First-principles data

1. Sr3As10P4 (space group P21/c): r²SCAN+rVV10 volume 25.1 Å³/atom
2. LaY2PdAg2 (space group P4/mmm): DFT (PBEsol) density 7.63 g/cm³, states at Fermi level 0.86 per eV per atom
3. Cs4ZnGe3Cl12 (space group R3m): r²SCAN+rVV10 (remark: without LO-TO splitting) highest zone-center phonon frequency 308 cm-1
4. Ba3B6O11F2 (space group P21): DFT (r2SCAN) (remark: without LO-TO splitting) highest zone-center phonon frequency 1408 cm-1
5. HgZn2S3 (space group Cmc21): an optimally tuned hybrid (PBE-based) tuned share of exact exchange at short range 27.3 %, spread of the Wannier function that it's tuned on 2.33 Å²
6. β-ZrNCl: r²SCAN+rVV10 density-of-states mass of the electrons 2.94 mₑ, electron mass in the lightest direction 0.54 mₑ, electrons' distance to the next band at their edge 1.14 eV, density-of-states mass of the holes 1.04 mₑ, hole mass in the lightest direction 1.00 mₑ, hole mass in the heaviest direction 1.17 mₑ
7. GeSb2I2 (space group R-3m): r²SCAN+rVV10 calculated band gap 0.89 eV
8. Hg(ClO2)Br (space group P1): DFT (r2SCAN) density 4.82 g/cm³, cohesive energy 1.85 eV/atom